Simulation summary

* Zr2MoS6 (space group C2/m): r²SCAN+rVV10 energy of formation -1.4 eV per atom
* Ca2ZnPtN (space group P4/mmm): optB88-vdW energy of formation -0.8 eV per atom
* Rb2CsTcO4 (space group I-4): r²SCAN+D3(BJ) energy of formation -1.7 eV per atom
* TiTaWMo (space group Pm): HSE (remark: doubtful: it includes the strain energy of another functional's geometry) energy of formation 0.0 eV per atom